## FeCoScGe$_{2}$ (space group I$\bar{4}$m2), Zn substituting for Fe (ZnFe), 1 in 5
BEEF-vdW results
remark: doubtful: it includes the strain energy of another functional's geometry
substitution energy: 0.56 eV

## Pt$_{2}$Ca (space group P6$_{3}$/mmc), (10$\bar{1}$0) surface plane, 4.6 Å film
r2SCAN+SOC results
remark: doubtful: it includes the strain energy of another functional's geometry
surface energy: 1.39 J/m2

## Ba2CaLaTe4 (space group P2/m)
r2SCAN meta-GGA results
formation energy: -1.97 eV/atom

## Al$_{3}$Zn$_{2}$MgSb$_{3}$Te$_{3}$ (space group Cm)
HSE06 hybrid DFT results
hole mass (harmonic mean over directions): 0.225 m_e
energy of mixing from ZnAlSbTe and MgAlSbTe in the R3m structure: 1.726 meV/atom